First-principles data

Task: estimate the BLYP result for Cu3 Ge2 Ir4 in P-3m1.
Answer: near-Fermi-level density of states (DOS, window half-width ≈ 0.2 eV) 0.593 states/eV per atom

Task: estimate the PET-OMat-S (machine-learned potential) result for Ba1 Cl2 H1 in P2/m.
Answer: incompressibility 28 GPa

Task: estimate the rVV10 result for Pt3 S5 Se1 in P3m1.
Answer: single-crystal elastic constant C44 26.98 GPa and Poisson's ratio νH in the Hill approximation 0.231

Q: What does PET-OMAD-S (machine-learned potential) give for Ir3 Nb1 in Pm-3m?
A: The ΔEf is -0.60 eV per atom.

Task: estimate the r²SCAN+D3(BJ) result for GaAlSeS in P3m1 (-3% biaxial strain in the (0001) plane).
Answer: calculated band-gap energy 1.70 eV

Task: estimate the hybrid DFT (HSE06) result for S1 Sb1 V2 in R3m.
Answer: near-Fermi-level density of states (DOS, window half-width ≈ 0.2 eV) 0.802 states/eV per atom and Fermi-surface average of vF 3.058 10⁵ m/s

Task: estimate the DFT (PBEsol) result for C1 Sc2 Ti1 Zn1 in P4/mmm.
Answer: ΔEf -0.46 eV per atom

Task: estimate the DFT (PBEsol) result for Au1 In1 Zr1 in F-43m (remark: without LO-TO splitting).
Answer: highest Γ-point phonon frequency 177 cm^-1